Computed values

Q: What does r²SCAN give for an O atom (bonded to 1 In and 2 Ga; 3.23 Å from the defect) at interstitial H (charge -1; as a hydroxyl; nearest metals In at 2.4 Å, Ga at 2.5 Å, Ga at 2.7 Å, In at 2.8 Å and In at 2.8 Å) in amorphous oxide with a metal composition of In:Ga:Zn = 1:4:1 (remark: not checked against measurements; a learned potential made the glass; metals trap two of the electrons, and in HSE06 such forms are almost never as stable as charge +1; includes a lasting rearrangement of the glass; without the cell's charged background, about 0.2 eV higher per unit of positive charge; with the core hole its sign may differ)?
A: The initial-state O 1s core-level binding energy shift relative to the O average in the defect-free film is -0.09 eV and the change in the atom's initial-state O 1s binding energy on introducing the defect is -0.45 eV.

Task: estimate the r²SCAN result for an O atom (bonded to 4 Zn; 3.01 Å from the defect) at interstitial H (charge -1; as a hydroxyl; nearest metals Zn at 2.2 Å, Zn at 2.3 Å, Zn at 2.3 Å, Zn at 2.4 Å and Zn at 2.5 Å) in amorphous GaZnO_x (Ga/Zn = 1/5) (remark: not checked against measurements; a learned potential made the glass; it may ionize in a larger cell; metals trap two of the electrons, and in HSE06 such forms are almost never as stable as charge +1; without the cell's charged background, about 0.2 eV higher per unit of positive charge; with the core hole its sign may differ).
Answer: initial-state O 1s core-level binding energy shift relative to the O average in the defect-free film 0.07 eV and change in the atom's initial-state O 1s binding energy on introducing the defect 0.67 eV

Task: estimate the r²SCAN result for an O atom (bonded to 3 In; 3.62 Å from the defect) at interstitial H (charge -1; as a hydroxyl; nearest metals In at 2.6 Å, Ga at 2.8 Å, In at 2.9 Å, Ga at 3.0 Å and In at 3.1 Å) in amorphous oxide with a metal composition of In:Ga:Zn = 2:3:1 (remark: not checked against measurements; a learned potential made the glass; metals trap two of the electrons, and in HSE06 such forms are almost never as stable as charge +1; includes a lasting rearrangement of the glass; without the cell's charged background, about 0.2 eV higher per unit of positive charge; with the core hole its sign may differ).
Answer: initial-state O 1s core-level binding energy shift relative to the O average in the defect-free film -0.42 eV and change in the atom's initial-state O 1s binding energy on introducing the defect 0.02 eV

Task: estimate the r²SCAN result for an O atom (bonded to 2 In and 1 Ga; 3.60 Å from the defect) at interstitial H (charge -1; as H on metal; nearest metals In at 1.8 Å, In at 1.9 Å, In at 3.1 Å, In at 3.3 Å and Ga at 3.4 Å) in amorphous oxide with a metal composition of In:Ga:Zn = 3:1:1 (remark: not checked against measurements; a learned potential made the glass; usually not the lowest form at this charge; without the cell's charged background, about 0.2 eV higher per unit of positive charge; with the core hole its sign may differ).
Answer: initial-state O 1s core-level binding energy shift relative to the O average in the defect-free film -0.18 eV and change in the atom's initial-state O 1s binding energy on introducing the defect -0.01 eV

Task: estimate the r²SCAN result for an O atom (bonded to 1 In, 2 Ga and 1 Zn; 3.64 Å from the defect) at an O vacancy holding one H (charge +1; as H on metal; the missing O was bonded to 1 In and 2 Zn; nearest metals Zn at 1.9 Å, In at 1.9 Å, Zn at 1.9 Å, Ga at 3.5 Å and Ga at 3.7 Å) in amorphous oxide with a metal composition of In:Ga:Zn = 1:2:1 (remark: not checked against measurements; a learned potential made the glass; includes a lasting rearrangement of the glass; without the cell's charged background, about 0.2 eV higher per unit of positive charge; with the core hole its sign may differ).
Answer: initial-state O 1s core-level binding energy shift relative to the O average in the defect-free film 0.59 eV and change in the atom's initial-state O 1s binding energy on introducing the defect 0.01 eV

Q: What does r²SCAN give for an O atom (bonded to 4 In; 3.27 Å from the defect) at interstitial H (charge -1; as a hydroxyl; nearest metals Ga at 2.6 Å, In at 2.7 Å, In at 2.7 Å, In at 2.8 Å and Ga at 3.0 Å) in amorphous InGaO_x (In/Ga = 2/1) (remark: not checked against measurements; a learned potential made the glass; it may ionize in a larger cell; metals trap two of the electrons, and in HSE06 such forms are almost never as stable as charge +1; without the cell's charged background, about 0.2 eV higher per unit of positive charge; with the core hole its sign may differ)?
A: The initial-state O 1s core-level binding energy shift relative to the O average in the defect-free film is 0.16 eV and the change in the atom's initial-state O 1s binding energy on introducing the defect is 0.20 eV.

Q: What does r²SCAN give for an O atom (bonded to 2 Ga; 3.57 Å from the defect) at interstitial H (charge +1; as a hydroxyl; nearest metals Ga at 2.5 Å, In at 2.6 Å, Ga at 2.6 Å, Ga at 2.7 Å and In at 2.8 Å) in amorphous InGaO_x (In/Ga = 1/5) (remark: not checked against measurements; a learned potential made the glass; without the cell's charged background, about 0.2 eV higher per unit of positive charge; with the core hole its sign may differ)?
A: The initial-state O 1s core-level binding energy shift relative to the O average in the defect-free film is 0.20 eV and the change in the atom's initial-state O 1s binding energy on introducing the defect is 0.01 eV.

Task: estimate the r²SCAN result for an O atom (bonded to 1 In and 3 Zn; 3.00 Å from the defect) at an O vacancy holding two H (charge +2; as one H on metal and a hydroxyl; the missing O was bonded to 3 In; nearest metals In at 1.9 Å, In at 2.3 Å, In at 2.7 Å, Zn at 3.3 Å and Zn at 3.4 Å) in amorphous In-Zn oxide (In:Zn = 1:1) (remark: not checked against measurements; a learned potential made the glass; includes a lasting rearrangement of the glass; without the cell's charged background, about 0.2 eV higher per unit of positive charge; with the core hole its sign may differ).
Answer: initial-state O 1s core-level binding energy shift relative to the O average in the defect-free film 0.03 eV and change in the atom's initial-state O 1s binding energy on introducing the defect -0.25 eV

Task: estimate the r²SCAN result for an O atom (bonded to 2 Ga and 1 Zn; 2.79 Å from the defect) at an O vacancy holding one H (charge -1; as H on metal; the missing O was bonded to 3 Ga; nearest metals Ga at 1.8 Å, Ga at 1.8 Å, Ga at 2.5 Å, Ga at 3.4 Å and Ga at 3.7 Å) in amorphous GaZnO_x (Ga/Zn = 5/1) (remark: not checked against measurements; a learned potential made the glass; metals trap two of the electrons; without the cell's charged background, about 0.2 eV higher per unit of positive charge; with the core hole its sign may differ).
Answer: initial-state O 1s core-level binding energy shift relative to the O average in the defect-free film -0.15 eV and change in the atom's initial-state O 1s binding energy on introducing the defect -0.24 eV

Task: estimate the r²SCAN result for an O atom (bonded to 2 Ga and 1 Zn; 3.68 Å from the defect) at an O vacancy (charge +2; the missing O was bonded to 2 Ga and 1 Zn; nearest metals Zn at 1.9 Å, Ga at 1.9 Å, Ga at 3.0 Å, Zn at 3.3 Å and Ga at 3.5 Å) in amorphous GaZnO_x (Ga/Zn = 2/1) (remark: not checked against measurements; a learned potential made the glass; without the cell's charged background, about 0.2 eV higher per unit of positive charge; with the core hole its sign may differ).
Answer: initial-state O 1s core-level binding energy shift relative to the O average in the defect-free film 0.15 eV and change in the atom's initial-state O 1s binding energy on introducing the defect 0.01 eV

Q: What does r²SCAN give for an O atom (bonded to 1 In, 1 Ga and 2 Zn; 3.16 Å from the defect) at an O vacancy with two H 3.6 and 3.9 Å away (charge +2; as one H on metal and a hydroxyl; the missing O was bonded to 1 In and 3 Zn; the metals nearest to the vacant site are Zn at 1.7 Å, Zn at 2.2 Å, Zn at 2.2 Å, In at 2.5 Å and Zn at 3.0 Å) in amorphous In-Ga-Zn oxide (In:Ga:Zn = 2:1:3) (remark: not checked against measurements; a learned potential made the glass; without the cell's charged background, about 0.2 eV higher per unit of positive charge; with the core hole its sign may differ)?
A: The initial-state O 1s core-level binding energy shift relative to the O average in the defect-free film is 0.59 eV and the change in the atom's initial-state O 1s binding energy on introducing the defect is 0.38 eV.

Task: estimate the r²SCAN result for an O atom (bonded to 3 In and 1 Zn; 2.45 Å from the defect) at an O vacancy with one H 2.1 Å away (charge -1; as H on metal; the missing O was bonded to 3 In and 1 Zn; the metals nearest to the vacant site are Zn at 1.7 Å, In at 1.7 Å, In at 2.1 Å, In at 2.6 Å and Zn at 3.6 Å) in amorphous oxide with a metal composition of In:Ga:Zn = 2:1:2 (remark: not checked against measurements; a learned potential made the glass; it may ionize in a larger cell; metals trap two of the electrons, and in HSE06 such forms are almost never as stable as charge +1; without the cell's charged background, about 0.2 eV higher per unit of positive charge; with the core hole its sign may differ).
Answer: initial-state O 1s core-level binding energy shift relative to the O average in the defect-free film -0.14 eV and change in the atom's initial-state O 1s binding energy on introducing the defect -0.57 eV

Q: What does r²SCAN give for an O atom (bonded to 1 In and 2 Ga; to 2 In and 1 Ga without the defect; 3.66 Å from the defect) at an O vacancy (charge 0; the missing O was bonded to 2 In and 1 Ga; nearest metals Ga at 1.6 Å, In at 1.7 Å, In at 2.7 Å, In at 2.9 Å and Ga at 3.4 Å) in amorphous InGaO_x (In/Ga = 1/2) (remark: not checked against measurements; a learned potential made the glass; with the core hole its sign may differ)?
A: The initial-state O 1s core-level binding energy shift relative to the O average in the defect-free film is 0.23 eV and the change in the atom's initial-state O 1s binding energy on introducing the defect is 0.36 eV.

Q: What does r²SCAN give for an O atom (bonded to 1 In, 1 Ga and 1 Zn; 2.57 Å from the defect) at an O vacancy (charge 0; the missing O was bonded to 1 In, 1 Ga and 1 Zn; nearest metals Zn at 1.5 Å, In at 1.6 Å, Ga at 2.6 Å, Ga at 3.3 Å and In at 3.7 Å) in amorphous phase of InGaZnO₄ (3 K/ps quench) (remark: not checked against measurements; a learned potential made the glass; with the core hole its sign may differ)?
A: The initial-state O 1s core-level binding energy shift relative to the O average in the defect-free film is -0.27 eV and the change in the atom's initial-state O 1s binding energy on introducing the defect is -0.09 eV.

Q: What does r²SCAN give for an O atom (bonded to 3 In and 1 Zn; 3.97 Å from the defect) at interstitial H (charge +1; as a hydroxyl; nearest metals Ga at 2.6 Å, In at 2.7 Å, In at 2.8 Å, In at 2.9 Å and Zn at 3.3 Å) in amorphous In-Ga-Zn oxide (In:Ga:Zn = 5:1:6) (remark: not checked against measurements; a learned potential made the glass; without the cell's charged background, about 0.2 eV higher per unit of positive charge; with the core hole its sign may differ)?
A: The initial-state O 1s core-level binding energy shift relative to the O average in the defect-free film is 0.14 eV and the change in the atom's initial-state O 1s binding energy on introducing the defect is 0.05 eV.

Q: What does r²SCAN give for an O atom (bonded to 2 Ga and 2 Zn; 2.72 Å from the defect) at an O vacancy holding two H (charge 0; as two H on metals; the missing O was bonded to 2 Ga and 1 Zn; nearest metals Ga at 1.7 Å, Ga at 2.0 Å, Zn at 2.4 Å, Zn at 3.0 Å and Zn at 3.3 Å) in amorphous GaZnO_x (Ga/Zn = 1/1) (remark: not checked against measurements; a learned potential made the glass; with the core hole its sign may differ)?
A: The initial-state O 1s core-level binding energy shift relative to the O average in the defect-free film is -0.35 eV and the change in the atom's initial-state O 1s binding energy on introducing the defect is -0.15 eV.

Task: estimate the r²SCAN result for an O atom (bonded to 3 Ga; 3.01 Å from the defect) at an O vacancy (charge +2; the missing O was bonded to 2 Ga and 2 Zn; nearest metals Zn at 2.1 Å, Ga at 2.5 Å, Ga at 2.6 Å, Ga at 2.6 Å and Zn at 2.7 Å) in amorphous Ga-Zn oxide (Ga:Zn = 1:2) (remark: not checked against measurements; a learned potential made the glass; without the cell's charged background, about 0.2 eV higher per unit of positive charge; with the core hole its sign may differ).
Answer: initial-state O 1s core-level binding energy shift relative to the O average in the defect-free film 0.09 eV and change in the atom's initial-state O 1s binding energy on introducing the defect 0.00 eV

Q: What does r²SCAN give for an O atom (neighbours In at 2.10 Å (which has 5 O), In at 2.17 Å (6 O), In at 2.24 Å (6 O), In at 2.26 Å (6 O)) in amorphous InZnO_x (In/Zn = 5/1) (no defects, quench #4) (remark: not checked against measurements; a learned potential made the glass)?
A: The initial-state O 1s core-level binding energy shift relative to the O average in the defect-free film is 0.00 eV.

Q: What does r²SCAN give for an O atom (bonded to 1 Ga and 2 Zn; 3.91 Å from the defect) at interstitial H (charge -1; as a hydroxyl; nearest metals Zn at 2.6 Å, Zn at 2.6 Å, Zn at 2.6 Å, Ga at 2.6 Å and Zn at 2.8 Å) in amorphous oxide with a metal composition of In:Ga:Zn = 1:3:6 (remark: not checked against measurements; a learned potential made the glass; it may ionize in a larger cell; metals trap two of the electrons, and in HSE06 such forms are almost never as stable as charge +1; includes a lasting rearrangement of the glass; without the cell's charged background, about 0.2 eV higher per unit of positive charge; with the core hole its sign may differ)?
A: The initial-state O 1s core-level binding energy shift relative to the O average in the defect-free film is -0.69 eV and the change in the atom's initial-state O 1s binding energy on introducing the defect is -0.31 eV.

Q: What does r²SCAN give for an O atom (bonded to 2 In and 1 Ga; 2.74 Å from the defect) at an O vacancy with one H 4.3 Å away (charge -1; as H on metal; the missing O was bonded to 1 In and 2 Ga; the metals nearest to the vacant site are Ga at 1.6 Å, Ga at 1.7 Å, In at 1.8 Å, Ga at 2.7 Å and Ga at 4.2 Å) in amorphous In-Ga oxide (In:Ga = 1:1) (remark: not checked against measurements; a learned potential made the glass; metals trap two of the electrons, and in HSE06 such forms are almost never as stable as charge +1; without the cell's charged background, about 0.2 eV higher per unit of positive charge; with the core hole its sign may differ)?
A: The initial-state O 1s core-level binding energy shift relative to the O average in the defect-free film is -0.06 eV and the change in the atom's initial-state O 1s binding energy on introducing the defect is 0.09 eV.

Q: What does r²SCAN give for an O atom (bonded to 4 Zn; 3.06 Å from the defect) at an O vacancy holding one H (charge +1; as H on metal; the missing O was bonded to 4 Zn; nearest metals Zn at 1.8 Å, Zn at 1.8 Å, Zn at 2.0 Å, Zn at 2.4 Å and Zn at 3.1 Å) in amorphous InZnO_x (In/Zn = 1/2) (remark: not checked against measurements; a learned potential made the glass; without the cell's charged background, about 0.2 eV higher per unit of positive charge; with the core hole its sign may differ)?
A: The initial-state O 1s core-level binding energy shift relative to the O average in the defect-free film is 0.03 eV and the change in the atom's initial-state O 1s binding energy on introducing the defect is 0.10 eV.

Task: estimate the r²SCAN result for an O atom (bonded to 3 Ga; 3.11 Å from the defect) at an O vacancy (charge +2; the missing O was bonded to 4 Ga; nearest metals Ga at 2.0 Å, Ga at 2.1 Å, Ga at 2.5 Å, Ga at 2.7 Å and Ga at 3.1 Å) in Ga₂O₃ in the amorphous state (remark: not checked against measurements; a learned potential made the glass; without the cell's charged background, about 0.2 eV higher per unit of positive charge; with the core hole its sign may differ).
Answer: initial-state O 1s core-level binding energy shift relative to the O average in the defect-free film -0.15 eV and change in the atom's initial-state O 1s binding energy on introducing the defect 0.19 eV

Task: estimate the r²SCAN result for an O atom (bonded to 2 In and 1 Zn; 2.91 Å from the defect) at an O vacancy holding one H (charge +1; as H on metal; the missing O was bonded to 3 In; nearest metals In at 2.1 Å, In at 2.2 Å, In at 2.5 Å, Zn at 3.1 Å and Zn at 3.1 Å) in amorphous In-Zn oxide (In:Zn = 2:1) (remark: not checked against measurements; a learned potential made the glass; without the cell's charged background, about 0.2 eV higher per unit of positive charge; with the core hole its sign may differ).
Answer: initial-state O 1s core-level binding energy shift relative to the O average in the defect-free film -0.02 eV and change in the atom's initial-state O 1s binding energy on introducing the defect 0.07 eV